Q: What does transition-state theory on HSE06-D3(BJ)//r²SCAN+rVV10 give for HfCl4 adsorbed on a full inhibitor layer of 1,2-ethanedithiol (bound by ethanedithiol + OH* → C2H5S2* + H2O; 3.3 per nm²), less one molecule per cell, on amorphous HfO2 with 6.7 OH per 100 Å² of surface (supercell area of 1.19 nm²) (remark: not checked against measurements; one patch of a glass that a learned potential made; with estimated vibrations)?
A: The Arrhenius activation energy of molecular desorption at 250 °C is 1.56 eV, the base-10 logarithm of the rate constant for desorption of the intact molecule in s⁻¹ at 150 °C is -0.9, the base-10 logarithm of the rate constant for desorption of the intact molecule in s⁻¹ at 250 °C is 2.6 and the base-10 logarithm of the rate constant for desorption of the intact molecule in s⁻¹ at 350 °C is 5.0.